Q: What does HSE06 give for TaPd (space group P4/nmm, #129) (-2% axial strain in the [100] direction)?
A: The N(E) within ~0.2 eV of E_F is 0.359 states/eV per atom and the mean Fermi velocity ⟨v_F⟩ is 6.829 10⁵ m/s.

Q: What does r²SCAN give for HfWMn4 (space group F-43m) (+1.5% uniaxial strain along [111]) (remark: doubtful: the average over energy may be far from the value at the Fermi level itself, and can even change the other way)?
A: The N(E) within ~0.2 eV of E_F is 1.464 states/eV per atom.

Task: estimate the PBEsol+SOC result for C15 TaCo2 (space group Fd-3m).
Answer: N(E) within ~0.2 eV of E_F 1.453 states/eV per atom, maximum site-projected spin moment 0.364 Bohr magnetons and largest orbital moment magnitude on any atom 0.029 Bohr magnetons

Task: estimate the HSE06 result for PtPdSi2 (space group Fm-3m, #225).
Answer: N(E) within ~0.2 eV of E_F 0.239 states/eV per atom and mean Fermi velocity ⟨v_F⟩ 11.63 10⁵ m/s

Q: What does r²SCAN give for Cr5Ir (space group P4/mmm) (remark: doubtful)?
A: The N(E) within ~0.2 eV of E_F is 0.780 states/eV per atom, the degree of spin polarisation around E_F is 89.09 % and the maximum site-projected spin moment is 2.777 Bohr magnetons.

Q: What does WC give for MnMoP2 (space group P63/mmc)?
A: The N(E) within ~0.2 eV of E_F is 0.492 states/eV per atom, the degree of spin polarisation around E_F is -16.04 % and the maximum site-projected spin moment is 1.493 Bohr magnetons.

Q: What does PBEsol give for Mn3Fe2Ni2 (space group R3m, #160)?
A: The N(E) within ~0.2 eV of E_F is 1.566 states/eV per atom.

Task: estimate the HISS+SOC result for YPdAl5 (space group P4/mmm, #123) (+1% strain along the [100] axis, no transverse cell relaxation).
Answer: N(E) within ~0.2 eV of E_F 0.260 states/eV per atom

Q: What does PBEsol give for La3Si4Sn2 (space group C2/m) (on the lattice of La3Ga4Sn2)?
A: The N(E) within ~0.2 eV of E_F is 0.609 states/eV per atom.

Task: estimate the SG4 result for Hf2IrPtCu2Al2 (space group P-4m2, #115) (at the lattice parameters of Ti2IrPtCu2Al2).
Answer: N(E) within ~0.2 eV of E_F 0.472 states/eV per atom

Q: What does r²SCAN give for LaC2 (space group Fm-3m, #225)?
A: The N(E) within ~0.2 eV of E_F is 0.860 states/eV per atom and the mean Fermi velocity ⟨v_F⟩ is 5.284 10⁵ m/s.

Q: What does r²SCAN give for RuRhCo2Al4 (space group I4/mmm, #139) ((001) plane strained biaxially by +1.5%) (remark: doubtful: the average over energy may be far from the value at the Fermi level itself, and can even change the other way)?
A: The N(E) within ~0.2 eV of E_F is 0.249 states/eV per atom.